Compound	Symmetry	Case	Theory	Remark	Result
C6H8O4	P1	external pressure of 2 GPa	rVV10	doubtful	conduction-band effective mass 2.32 m_0
InAl2NAsP	Pm	-	GGA-PBEsol	-	calculated bandgap 0.0 eV
Mn3Fe4HgO12	C2/m	-	PBE+U	-	calculated k-mesh bandgap (can be wider than the actual bandgap, values under 0.1 eV given as 0) 0.00 eV
BaPbHgO2Cl2	Cm	-	LDA	doubtful: it includes the strain energy of another functional's geometry	E_form -1.8 eV per atom
sodium lead bromide Na2PbBr4	C2/m	-	HSE	-	E_form -1.4 eV per atom
Nb-Mn-Al compound NbMnAl	P6_3/mmc	-	GGA-PBEsol	-	V/N 15 Å^3/atom
Fe-Pt-Ga compound FePt2Ga	P4/mmm	-	LDA	-	E_form -0.3 eV per atom
Hf-Mn compound Hf4Mn	I4/m	-	r²SCAN	-	E_form 0.0 eV per atom
In4Sn3	R-3m	-	r²SCAN	-	calculated bandgap 0.0 eV
lithium tantalum ruthenium silicide LiTaRuSi	F-43m	-	LDA	-	E_form -0.5 eV per atom
Ni-Au-Al compound Ni2AuAl	P4/mmm	-	r²SCAN	without LO-TO splitting	maximum zone-center phonon frequency (no LO-TO splitting) 320 cm-1
Co-Ag-In-Bi compound CoAgInBi	Pmn2_1	-	r²SCAN	-	distance from In to its farthest first-shell neighbor 2.816 Å
Ta2WSnS8	Cm	at 4 GPa	r2SCAN+D3(BJ)	-	distance from Ta to its farthest first-shell neighbor 2.478 Å; relative volume variation -7.064 %
sodium iridium sulfide NaIrS2	P-3m1	-	vdW-DF-cx	-	elastic modulus C13 40.23 GPa; elastic modulus C33 98.15 GPa; elastic modulus C44 29.94 GPa; VRH Poisson's ratio 0.276; longitudinal wave speed c_L in a polycrystal 4.546 km s⁻¹; transverse elastic wave velocity in the polycrystal 2.529 km s⁻¹
ordered SnSe0.5Te0.5	-	2D sheet	GW (G0W0 from r2SCAN)	-	calculated bandgap 0.9 eV
AgInOS	P2_1/c	cell parameters taken from AgGaOS	HSE03	-	onset energy of strong light absorption (abs. coeff. 10/μm) 2.950 eV; spectral reflectance at 589 nm 22.99 %; refractive index at 589 nm 2.787; extinction coefficient at 589 nm 0.370; refractive index at 193 nm 1.894; extinction coefficient at 193 nm 1.646
HfSiGe2O8	C2/m	C2/m ordering, 33% unlike pairs	HSE	-	E_form -2.4 eV per atom
nickel(II) hexachlorostannate(IV)	R-3	-	SevenNet-0 (machine-learned potential)	-	V/N 24 Å^3/atom
CaSrSTe	R3m	-	r²SCAN	-	conduction-band effective mass 0.40 m_0
In7P2As4Sb	R3m	external pressure of 4 GPa	GGA-PBEsol	-	calculated bandgap 0.0 eV
BiInO3	Pna21	+2.25% biaxial strain in the (100) plane	r²SCAN	-	distance from O to its farthest first-shell neighbor 2.475 Å; strain perpendicular to the (100) plane -2.107 %
NbWAgCu	Pmm2	-	r²SCAN	-	volumetric mass density 11.90 g/cm^3; mean nearest-neighbour distance 2.701 Å; cell parameter a 2.718 Å; unit-cell edge length b 4.560 Å; lattice parameter c 5.044 Å; Ag-site bond length averaged over the 12 nearest neighbours 2.815 Å
CH4N2O	P2_12_12	external pressure of 2 GPa	PET-MAD-S 1.6+D3(BJ) (machine-learned potential)	without LO-TO splitting	maximum zone-center phonon frequency (no LO-TO splitting) 3602 cm-1
hafnium nickel arsenide HfNi2As2	I4/mmm	-	LDA	-	V/N 14 Å^3/atom
Pd-Zn-Bi compound Pd5ZnBi	P4/mmm	(001)-plane biaxial strain: +3%, cell clamped out of plane	r²SCAN	-	calculated bandgap 0.0 eV
Cu-Ga compound Cu8Ga	I4/mmm	-	GGA-PBEsol	-	E_form -0.1 eV per atom
MnGe7SeTe7	Cm	-	PET-OMat-S (machine-learned potential)	-	V/N 27 Å^3/atom
Ba-Zn-Al compound Ba2ZnAl	Imm2	-	GGA-PBEsol	-	E_form -0.1 eV per atom
Hf-Ir-Zn compound Hf2Ir2Zn	P4/mbm	-	r²SCAN	-	volumetric mass density 14.94 g/cm^3; mean nearest-neighbour distance 2.726 Å; cell parameter a 7.592 Å; lattice parameter c 3.111 Å; Ir-site bond length averaged over the 9 nearest neighbours 2.799 Å
Mg6GeO8	Fm-3m	under biaxial strain of -1.6% in the (001) plane	r²SCAN	-	m_h* (harmonic average over directions) 1.293 m_0; strain energy per atom 5.483 meV atom⁻¹; mean in-plane stress (negative in compression) -5.513 GPa
Ti-Ni-Pt-Al compound TiNiPtAl	F-43m	-	SevenNet-0 (machine-learned potential)	doubtful: it relaxed to a cell whose proportions differ from the given one's by over 8%; without LO-TO splitting	maximum zone-center phonon frequency (no LO-TO splitting) 276 cm-1
CuAs2O6	P-1	-2.4% uniaxial deformation along [010], cell otherwise fixed	vdW-DF	-	magnetic moment 0.1 μB/atom